Task: estimate the r2SCAN result for Sn₃CoAg₂Se₈ in R-3m, rhombohedral.
Answer: principal component of the electric field gradient at the silver site 4.16 ×10²¹ V/m², (Vxx − Vyy)/Vzz at the Ag site 0.00, principal component of the electric field gradient at the cobalt site -0.63 ×10²¹ V/m², (Vxx − Vyy)/Vzz at the Co site 0.00, modulus of the cobalt nuclear quadrupole coupling e²Qq/h 6.36 MHz and highest ν_NQR(Co) 1.36 MHz

Task: estimate the r2SCAN result for Cu₆SrP₂ in P4/mmm, tetragonal.
Answer: resistivity–mean free path product along the worst axis 21.2 ×10⁻¹⁶ Ω m²